HSE06+D3 predicts that α-oxygen (C2/m) (uniaxial ε_[010] = +2%, ε⊥ = 0) (remark: doubtful: two programs disagree under rVV10) has a calculated electronic band gap of 4.45 eV.
r²SCAN gives monoclinic HfNbSi4C6 (Cm) a reflectivity at 589 nm of 27.39 %, an index of refraction n for 589 nm light of 3.161, an optical constant k at λ = 589 nm of 0.314, an index of refraction n for 193 nm light of 2.007 and an optical constant k at λ = 193 nm of 1.529.
r²SCAN+rVV10 predicts that trigonal thallium copper nickel chloride (Tl2CuNiCl6) (P-3m1) has a D(E) averaged from about 0.2 eV below to about 0.2 eV above EF of 0.462 states/eV per atom, a spin polarisation of the electronic states near the Fermi level of -99.98 % and a largest on-site spin moment of 1.568 μB.
HSE predicts that delta-hafnium nitride has a D(E) averaged from about 0.2 eV below to about 0.2 eV above EF of 0.265 states/eV per atom and an average vF of 12.40 10⁵ m/s.
r²SCAN gives tetragonal hafnium cobalt nickel germanide (Hf4CoNi3Ge4) (I-42m) (+2% biaxial strain parallel to (001)) a volume per atom of 15.6 A^3/atom.
HSE06+D3 gives monoclinic C6H3F3 (C2/c) a minimum first-shell distance around H of 1.080 Å and a first-shell H bond distance (max.) of 1.081 Å.
PBEsol+DMFT gives orthorhombic intermetallic ZrIrCo (Imma) a long-time d-shell moment in the paramagnet (maximum over sites) of 0.318 μB, a largest instantaneous d-shell moment m_inst of 1.514 μB and a mass enhancement m*/m of 1.304.
GGA-PBEsol gives orthorhombic intermetallic MnFe (Cmme) a D(E) averaged from about 0.2 eV below to about 0.2 eV above EF of 1.418 states/eV per atom, an average vF of 2.418 10⁵ m/s, a spin polarisation of the electronic states near the Fermi level of 44.29 % and a largest on-site spin moment of 2.137 μB.
r²SCAN gives tetragonal Cd3SnSe2Te2 (P4mm) a D(E) averaged from about 0.2 eV below to about 0.2 eV above EF of 0.183 states/eV per atom.
r²SCAN predicts that tetragonal barium nickel palladium phosphide (BaNiPdP4) (I-4m2) (uniaxially strained by -1.5% along [100]) has a c lattice constant of 5.911 Å, a density of 5.405 g/cc, a nearest-neighbor distance averaged over all atoms of 2.392 Å, a minimum first-shell distance around Ba of 3.274 Å, a first-shell Ba bond distance (max.) of 3.782 Å and an avg. transverse strain εT of 0.782 %.
HSE gives monoclinic Sc6AsP4Bi (C2/m) (constrained to the Y6AsP4Bi lattice) a D(E) averaged from about 0.4 eV below to about 0.4 eV above EF of 0.087 states/eV per atom.
HSE predicts that tetragonal cadmium zinc selenide (Cd2Zn3Se5) (I-4m2) (+2.4% biaxial strain parallel to (001)) has a calculated lowest direct bandgap of 1.787 eV, a harmonic average of the effective mass of holes over crystal directions of 0.345 m₀, a strain energy of 5.507 meV/atom and an avg. in-plane stress (+ = tension) of 1.422 GPa.
RPA@PBEsol predicts that FeIrPdMn (I-4m2) (remark: doubtful: it includes the strain energy of another functional's geometry) has a ΔEf of -0.19 eV per atom.
GGA-PBEsol gives tetragonal rubidium tetrachloromanganate(II) (I4/mmm) a net magnetic moment μ of 0.71 Bohr magnetons per atom.
HSE predicts that Mn2Pd3Au3 (Pmmm) has a net magnetic moment μ of 1.19 Bohr magnetons per atom.
HSE gives Nb3CrC2N2 (P3m1) (spins alternating (10-10) planes) a largest on-site spin moment of 2.474 μB.
r²SCAN gives tetragonal intermetallic MnIr4CuAl2 (P4/mmm) a D(E) averaged from about 0.4 eV below to about 0.4 eV above EF of 0.594 states/eV per atom and a largest on-site spin moment of 3.629 μB.
SevenNet-l3i5 (machine-learned potential) predicts that La2TaNbO8 (C2) has a shear modulus (VRH average) of 46.26 GPa, a Young's modulus E in the Hill approximation of 121.8 GPa, a νH of 0.317, a longitudinal sound speed in the polycrystalline material of 5.095 km/s, a vt (polycrystal) of 2.640 km/s and a θD from the mean sound velocity of 363.6 K.
vdW-DF-cx gives In5PAs4 (Imm2) (+0.75% biaxial strain in the (100) plane) a calculated electronic band gap of 0.00 eV.
RPA@r²SCAN predicts that hexagonal scandium hafnium nitride (ScHfN) (P-6m2) has a ΔEf of -1.26 eV per atom.
SevenNet-0 (machine-learned potential) predicts that orthorhombic Cu2GeSeTe2 (Cmc21) has a lowest ω_opt(Γ) (< 0 if imaginary) of 27.03 cm^-1.
MACE-MPA-0 (machine-learned potential) gives tetragonal intermetallic Co2NiIn3 (I4/mmm) (I4/mmm configuration, 67% heteroatomic pairs) a vt (polycrystal) of 2.321 km/s and a θD from the mean sound velocity of 311.1 K.
r²SCAN predicts that tetragonal yttrium scandium silicide (YScSi) (I4/mmm) (remark: without LO-TO splitting) has a highest phonon wavenumber at q = 0 (without LO–TO splitting) of 284 cm^-1.
GGA-PBEsol predicts that trigonal intermetallic Ni8AuCuSn2 (P3m1) has a D(E) averaged from about 0.4 eV below to about 0.4 eV above EF of 1.038 states/eV per atom.